Q: What does r2SCAN give for the (110) surface of TaCo2In in Fm-3m (4.3 Å film)?
A: The electron work function is 4.56 eV.

Task: estimate the HSE06 result for the point defect V<sub>Te</sub><sup>×</sup> (site 3 of 3) in ordered Mg<sub>0.5</sub>Cd<sub>0.5</sub>Se<sub>0.25</sub>Te<sub>0.75</sub> in No. 160 (cell size N<sub>atoms</sub> = 32).
Answer: mean radial shift ⟨Δr⟩ of the defect's first neighbours (negative if inward) -0.134 Å and largest displacement magnitude among host-lattice atoms 1.212 Å

Q: What does LDA give for the point defect Pb<sub>P</sub> in Cl<sub>2</sub>Hg<sub>2</sub>P in No. 12 (1/6 substitution)?
A: The calculated widest band gap in the vicinity of the Fermi level is 0.857 eV and the calculated occupied-unoccupied gap is 0.000 eV.

Task: estimate the HSE06 result for Al<sub>5</sub>CuRu<sub>4</sub>(1 1 0) in No. 123 (film 8.5 angstroms in thickness).
Answer: electronic DOS in a window of about ±0.2 eV centered on the Fermi energy 0.411 states/eV per atom

Q: What does HSE12 give for AsBiS<sub>6</sub>Sr in No. 149 (remark: doubtful: it includes the strain energy of another functional's geometry)?
A: The ΔE<sub>mix</sub> vs. P-31m SrBi<sub>2</sub>S<sub>6</sub> and P-31m SrAs<sub>2</sub>S<sub>6</sub> is 18.38 meV atom⁻¹.

Task: estimate the r2SCAN+rVV10 result for the point defect V<sub>Pd</sub><sup>×</sup> in CaPdY<sub>2</sub> in No. 123 (32-atom supercell, elemental reference states).
Answer: E<sub>f</sub> 2.29 eV

Task: estimate the AM05 result for the point defect Re<sub>W</sub> in Al<sub>5</sub>W in No. 182 (1/6 substitution) (remark: doubtful: it includes the strain energy of another functional's geometry).
Answer: ΔE<sub>sub</sub> -0.27 eV

Q: What does r2SCAN give for the point defect Y<sub>Pd</sub><sup>×</sup> in Ga<sub>2</sub>PdY in No. 63 (32-atom supercell, elemental reference states)?
A: The E<sub>f</sub> is 2.92 eV.

Task: estimate the r2SCAN result for the point defect Mo<sub>Ru</sub> in orthorhombic B<sub>2</sub>Ru (1/8 substitution) (remark: doubtful: the average over energy may be far from the value at the Fermi level itself, and can even change the other way).
Answer: electronic DOS in a window of about ±0.4 eV centered on the Fermi energy 0.188 states/eV per atom

Task: estimate the r2SCANh result for Se substituting for Te in Mg3HgTe4 in P-43m (1 in 16).
Answer: calculated widest band gap in the vicinity of the Fermi level 2.050 eV and calculated occupied-unoccupied gap 2.050 eV

Q: What does r2SCAN give for the point defect P<sub>C</sub> (site 3 of 7) in C<sub>7</sub>Hf<sub>2</sub>Ta<sub>3</sub>V<sub>2</sub> in No. 160 (dopant: P, 14.3%)?
A: The electronic DOS in a window of about ±0.4 eV centered on the Fermi energy is 0.434 states/eV per atom.

Q: What does r2SCAN+D3(BJ)-ATM give for a nanosheet of Mo<sub>2</sub>S<sub>6</sub>Ta in No. 8 (1 monolayer)?
A: The electron work function is 5.97 eV.

Task: estimate the PBEsol result for Au<sub>2</sub>CaMg in No. 123.
Answer: bulk elastic modulus 72 GPa

Q: What does MS0 give for Pb substituting for Ga in GaSBr in Pmn21 (1 in 8)?
A: The cell spin magnetic moment is 1 μB and the max. atomic spin moment m<sub>s</sub> is 0.297 μB.

Task: estimate the HSE06 result for BrIPb in No. 189.
Answer: E<sub>f</sub> -0.86 eV/atom

Q: What does PET-OMAD-S (machine-learned potential) give for ordered Mo<sub>0.25</sub>W<sub>0.75</sub>Pt<sub>2</sub> in No. 12?
A: The E<sub>f</sub> is -0.38 eV/atom.

Task: estimate the r2SCAN+rVV10 result for Zr2Zn3 in Fdd2.
Answer: E<sub>f</sub> -0.29 eV/atom

Task: estimate the PBEsol result for BaO<sub>8</sub>TiV<sub>2</sub>(1 1 0) in No. 12 (film 14.1 angstroms in thickness).
Answer: VBM depth below vacuum 4.95 eV

Q: What does r2SCANh give for HfO<sub>12</sub>Y<sub>4</sub>Zr<sub>2</sub> in No. 2 (remark: doubtful: it includes the strain energy of another functional's geometry)?
A: The ΔE<sub>mix</sub> vs. P-1 Y<sub>4</sub>Zr<sub>3</sub>O<sub>12</sub> and P-1 Y<sub>4</sub>Hf<sub>3</sub>O<sub>12</sub> is -3.523 meV atom⁻¹.

Q: What does LDA give for the point defect Ni<sub>Ir</sub><sup>×</sup> in Al<sub>4</sub>IrNiRh<sub>2</sub> in No. 166 (cell size N<sub>atoms</sub> = 32)?
A: The electronic DOS in a window of about ±0.4 eV centered on the Fermi energy is 0.489 states/eV per atom.

Q: What does HSE06 give for Ga substituting for Cd in CdZn3O4 in I-42m (1 in 4) (remark: doubtful: it includes the strain energy of another functional's geometry)?
A: The ΔE<sub>sub</sub> is -1.33 eV.

Task: estimate the r2SCAN result for PdSSn in No. 198.
Answer: a-axis lattice constant 6.175 Å

Task: estimate the r2SCAN+rVV10 result for the point defect Pb<sub>Zn</sub> in zinc-blende SZn (1/16 substitution).
Answer: ΔE<sub>sub</sub> 2.08 eV

Q: What does r2SCAN give for Cu<sub>2</sub>Mg<sub>4</sub>Y(10-11) in No. 166 (film 12.2 angstroms in thickness) (remark: doubtful)?
A: The electronic DOS in a window of about ±0.2 eV centered on the Fermi energy is 0.387 states/eV per atom.

Task: estimate the PBEsol result for the (010) surface of PdAu4Al in Amm2 (8.0 Å film).
Answer: calculated band gap E<sub>g</sub> 0.00 eV

Task: estimate the HSE12s result for the point defect Bi<sub>Se</sub> (3-fold site) in a sheet of SbSe<sub>2</sub> (1/48 substitution).
Answer: cell spin magnetic moment 1 μB and max. atomic spin moment m<sub>s</sub> 0.251 μB

Q: What does sX-LDA give for a thin film exposing the (11-20) face of Br<sub>6</sub>CrMgRb (around 10 angstroms thick, outermost bromine swapped out for iodine)?
A: The net spin moment is 0.33 μB per atom.

Task: estimate the r2SCAN result for the point defect Re<sub>Ag</sub> in AgAlTe<sub>2</sub> in No. 122 (1/8 substitution).
Answer: cell spin magnetic moment 2 μB and max. atomic spin moment m<sub>s</sub> 1.222 μB

Q: What does MS1 give for Al<sub>2</sub>CoFe(1 1 0) in No. 225 (film 10.0 angstroms in thickness) (remark: doubtful)?
A: The net spin moment is 0.42 μB per atom.

Task: estimate the HSE06 result for Ge<sub>3</sub>S<sub>2</sub>Se in No. 11 (remark: doubtful: it includes the strain energy of another functional's geometry).
Answer: E<sub>f</sub> -0.19 eV/atom

Task: estimate the PBEsol result for a neutral Au vacancy in AuAgCu2 in P4/mmm (32-atom cell).
Answer: electronic DOS in a window of about ±0.4 eV centered on the Fermi energy 0.288 states/eV per atom

Task: estimate the r2SCAN result for the point defect Au<sub>Ni</sub> in CaCu<sub>2</sub>Ni<sub>3</sub> in No. 191 (1/18 substitution).
Answer: a-axis lattice constant 4.930 Å, lattice parameter c 3.966 Å, average distance from the dopant site to its 8 nearest neighbors 2.570 Å and relative variation of the volume per atom 1.813 %